First-principles data

At the PET-OMat-S (machine-learned potential) level, trigonal As2 Ca1 Cu2 (space group P-3m1) shows a lowest optical phonon at the zone centre (negative if imaginary) of 64.40 cm⁻¹. At the PBEsol level, tetragonal Al4 Ga3 Sb7 (space group I-4m2) shows a bulk modulus of 53 GPa. At the r2SCAN level, rhombohedral ordered In₀.₂Ga₀.₈P₀.₂As₀.₈ (space group R3m) (remark: without LO-TO splitting) shows a top optical phonon of 362 cm⁻¹. At the PBEsol level, Hf2SiGeO8 (space group I-4m2) shows a volume of 11.2 Å³ per atom. At the PET-OMat-S (machine-learned potential) level, Li2InGaSe4 (space group I-4) (+2% uniaxial strain along [001]) shows a volume of 25.7 Å³ per atom. At the DD-PBE0 level, 6H-silicon carbide (+2.4% biaxial strain parallel to (0001), zero out-of-plane strain) shows a calculated band gap of 2.81 eV. Experiment gives unstrained SiC (6H, P63mc) a band gap of 3.0 eV (300 K). According to TASK, rhombohedral ordered AlP₀.₈As₀.₂ (space group R3m) (constrained to the Ga₅P₄As lattice) has a calculated smallest direct gap of 3.276 eV. At the HSE06 level, tetragonal Au2 In1 Pd1 (space group I-4m2) shows a calculated band gap of 0.00 eV. At the r²SCAN+D3(BJ) level, hexagonal Mo1 N6 Nb5 (space group P-62m) shows an energy of formation of -1.21 eV per atom. At the TASK level, rhombohedral Gd1 K1 Te2 (space group R-3m) shows a largest spin moment on one atom of 6.785 μB. At the RPA@r²SCAN level, tetragonal Ca2 Ga1 N1 Pt1 (space group P4/mmm) shows an energy of formation of -0.46 eV per atom. According to PBEsol, monoclinic Be4 C1 N8 Si3 (space group C2) (-1.2% strain applied along the [001] axis) has a volume of 8.0 Å³ per atom. According to r2SCAN, trigonal Ga5 In1 P5 Sb1 (space group P3m1) (+1.2% isotropic strain within the (0001) plane) has an energy relative to the unstrained cell of 3.425 meV/atom and a mean in-plane stress, positive in tension of 1.988 GPa. According to PET-OMat-S (machine-learned potential), cubic Mg1 Ni3 S4 (space group P-43m) (under +1.5% shear between [001] and [110]) has a lowest optical phonon at the zone centre (negative if imaginary) of 90.50 cm⁻¹. According to r2SCAN, tetragonal Pb1 Te2 (space group I4/mcm) (under +2.25% shear between [110] and [001]) has a density of states within about 0.2 eV of the Fermi level of 0.057 states/eV per atom, an energy relative to the unstrained cell of 1.039 meV/atom and a shear stress of 0.445 GPa. At the r2SCAN level, orthorhombic Mg1 Mo1 O4 Sc1 (space group Imma) shows a lattice constant a of 5.616 Å, a lattice constant b of 6.385 Å, a lattice constant c of 8.888 Å, a density of 4.777 g/cm³, a mean distance to the nearest neighbour of 1.993 Å and a mean distance from Mo to its 6 nearest neighbours of 2.112 Å. According to HSE06, monoclinic C2 Ca1 N2 Se2 (space group C2/c) has a volume of 19.4 Å³ per atom. According to AM05, NiAs-type barium oxide (space group P6₃/mmc) (+2% isotropic strain within the (10-10) plane) has a lowest optical phonon at the zone centre (negative if imaginary) of 77.37 cm⁻¹. At the mBEEF level, orthorhombic Ba1 Cd1 P2 Sr1 (space group Cmc2₁) shows a hole mass (harmonic mean over directions) of 0.421 m_e. At the r2SCAN level, monoclinic Al3 Ga3 In1 P4 Sb3 (space group Cm) (+3% biaxial strain parallel to (001), zero out-of-plane strain) (remark: without LO-TO splitting) shows a top optical phonon of 389 cm⁻¹. According to rigid-ion Morse (force field), rhombohedral Al1 O6 Sc1 Zn3 (space group R3m) (remark: without LO-TO splitting) has a top optical phonon of 788 cm⁻¹. According to PET-OMAD-S (machine-learned potential), tetragonal Ag1 Au1 Pb4 (space group P4/mmm) has a shear modulus (Hill average) of 10.38 GPa, a Young's modulus (Hill average) of 29.04 GPa, a Poisson's ratio (Hill average) of 0.400, a longitudinal speed of sound in a polycrystal of 2.335 km/s, a transverse speed of sound in a polycrystal of 0.954 km/s and an elastic Debye temperature of 106.5 K. According to PBEsol, Ag3Au3H4F2 (space group Cm) (remark: doubtful) has a mean electronic relative permittivity of 14.72 and a long-wavelength refractive index (mean over directions) of 3.836. At the LDA+SOC level, trigonal C4 Mo2 Si1 Ta1 (space group P3m1) shows a density of states within about 0.2 eV of the Fermi level of 0.269 states/eV per atom.